DFT results

h-BN, Al-for-B substitution (Al_B), at the measured lattice, charge -1, spin 1/2, about Cs symmetry, nucleus: B with 3 N at 1.44 to 1.45 Å, 2.53 Å from the atom with the most spin, mean of 2 alike | DD-PBE0 on HSE06 geometries (remark: this charge is never the stable one) | a_iso(¹¹B) -0.65 MHz | ¹¹B anisotropic hyperfine constant b (A∥ = a + 2b) 1.41 MHz | nuclear quadrupole coupling constant of ¹¹B 3.65 MHz | net spin within the atom's Voronoi cell 0.023 electrons